DFT results

r2SCAN's bands fitted to HSE06's (with spin-orbit coupling) gives Bi3LuSr3 in R3c, #161 a band gap of the bands used, in HSE06 with spin-orbit coupling of 0.35 eV.

r2SCAN+U gives nickelic oxide(10-17) surface in R-3, #148 a surface energy of 1.41 J/m².

r2SCAN+U+rVV10 predicts that VTaO5 in Pnma, #62 has a density of 4.53 g/cm³ and an energy above competing phases of -10 meV/atom.

DFT-r2SCAN predicts that 1T-TaSe2 in P-3m1 (wavelength: 633, thickness: 10) has a yellowness b* of 23, a chroma C* of 23, a share of sunlight that a flat surface absorbs of 52 %, a transmittance of daylight through a film 10 nm thick of 65 %, a width of the hyperbolic range of photon energy of 0.35 eV and a contrast of the reflectance between polarisations at 633 nm of 39 points.

DFT-r2SCAN predicts that GaLaC3 in P6/mmm, #191 has a net moment of 0.00 μB per atom.

r2SCAN, from the optical spectrum gives CuPd2Sr3 in P-3m1, #164 a plasma energy of the free electrons of 4.54 eV.

r2SCAN with the gap of HSE06, with independent particles gives YAgP2S6 in P-31c a highest principal long-wave refractive index of 2.52 and an energy of the single oscillator that stands for its dispersion of 6.3 eV.

DFT-r2SCAN predicts that the (110) surface of Rh2Ge in Fm-3m has a surface energy of 1.72 J/m².

r2SCAN with the gap of HSE06, with independent particles predicts that Sr6La2Al5Ta3O24 in R-3m has a highest principal long-wave refractive index of 1.98 and an energy of the single oscillator that stands for its dispersion of 10.1 eV.

r2SCAN+rVV10 predicts that YTe2 in P4/nmm, #129 has a volume of 28.9 Å³ per atom.

DFT-r2SCAN gives the (100) surface of Y2NF3 in P-4m2 a surface energy of 0.86 J/m².

r2SCAN+U predicts that monoclinic bismuth chromite has a density of 8.61 g/cm³ and an energy above competing phases of 20 meV/atom. Experiment gives it a density of 8.715 g/cm³ (perovskite, from unit-cell volume).

r2SCAN, of the electrons alone, at long wavelengths gives InAlS3 in P61 a birefringence of 0.054 and a refractive index of 2.237.

r2SCAN+rVV10 gives Sn2Ge3Te5 in R3m, #160 a calculated band gap of 0.49 eV.

DFT-r2SCAN predicts that V2SrBaO6 in P6_3/mmc, #194 has a lowest optical vibration at Γ of -39 cm⁻¹ and a highest vibration at Γ, without the longitudinal shift of 636 cm⁻¹.

an optimally tuned hybrid with spin-orbit coupling predicts that NbLi7O6 in R3, #146 has a calculated band gap of 6.50 eV.